First-principles data

GGA-PBE run on NpOsPt (Cm) finished: net spin moment = 1.15 μ_B/atom
r2SCAN+rVV10 run on Na2PdAs2 (P21/c) finished: net spin moment = 0.00 μ_B/atom
GGA-PBE run on YBC3 (Pbam) finished: net spin moment = 0.00 μ_B/atom
r2SCAN+U+rVV10 run on Br4CuMn (P-1) finished: net spin moment = 0.67 μ_B/atom